Compound & Symmetry & Case & Theory & Result \\
\hline
Mg3HgS3Te & Pmm2 & - & r2SCAN & lattice constant a 4.221 Å; lattice constant b 4.229 Å; lattice constant c 11.53 Å; density 4.014 g/cm³; mean distance to the nearest neighbour 2.519 Å \\
Y$_2$MgF$_8$ & C2/m, no. 12 & under uniaxial strain of +3% in the [010] direction, other dimensions fixed & r²SCAN+D3(BJ)-ATM & static dielectric constant 8.8 \\
AlCo & P4/mmm, no. 123 & - & LDA & density of states within about 0.2 eV of the Fermi level 0.460 states/eV per atom; mean Fermi velocity 3.065 10⁵ m/s; Drude plasma energy (mean over directions) 4.120 eV; resistivity times mean free path, ρλ (mean over directions) 16.80 10⁻¹⁶ Ω m² \\
B20 CoSi & P213 & - & r2SCAN & lowest optical phonon at the zone centre (negative if imaginary) 204.8 cm⁻¹ \\